At the r²SCAN ΔSCF on r²SCAN+rVV10 geometries level, a C atom (in a molecule with no bond to the surface; bonded to 3 C and Hf; one of 2 alike) of intact adsorbed Hf(MeCp)2Me(OMe) on low-cristobalite SiO₂ (101) facet terminated by single silanols at 4.9/nm² (θ = 0.61 nm⁻²) (remark: not checked against measurements) shows a core-level C 1s binding-energy shift (relative to C bonded to 3 C and Hf in gaseous Hf(MeCp)2Me(OMe)) of 0.10 eV, an initial-state part of the C 1s shift (relative to C bonded to 3 C and Hf in gaseous Hf(MeCp)2Me(OMe)) of 0.62 eV and a final-state (screening) part of the C 1s shift (relative to C bonded to 3 C and Hf in gaseous Hf(MeCp)2Me(OMe)) of -0.52 eV.